V2O3F (No. 74) by r2SCAN+U → average on-site force constant of V 355 N/m, average on-site force constant of O 212 N/m, average on-site force constant of F 128 N/m
Cr3(PO4)2 (No. 14) by r2SCAN+U → average on-site force constant of Cr 197 N/m, average on-site force constant of P 989 N/m, average on-site force constant of O 341 N/m
LaMg2Pd (Cmcm) by r2SCAN → average on-site force constant of La 66 N/m, average on-site force constant of Mg 64 N/m, average on-site force constant of Pd 55 N/m
Mg3SiO4F2 norbergite by r2SCAN → average on-site force constant of Mg 179 N/m, average on-site force constant of Si 779 N/m, average on-site force constant of O 308 N/m, average on-site force constant of F 118 N/m
wurtzite BeSe by r2SCAN → average on-site force constant of Be 126 N/m, average on-site force constant of Se 171 N/m
In3Te2Se (I4/mmm) by r2SCAN+rVV10 → average on-site force constant of In 51 N/m, average on-site force constant of Te 66 N/m, average on-site force constant of Se 41 N/m
Sr2Ni(SeO3)3 (No. 2) by r2SCAN+U → average on-site force constant of Sr 99 N/m, average on-site force constant of Ni 179 N/m, average on-site force constant of Se 571 N/m, average on-site force constant of O 224 N/m
Zn(NH3)CO3 (No. 33) by r2SCAN+rVV10 → average on-site force constant of Zn 198 N/m, average on-site force constant of C 909 N/m, average on-site force constant of O 411 N/m, average on-site force constant of N 832 N/m, average on-site force constant of H 269 N/m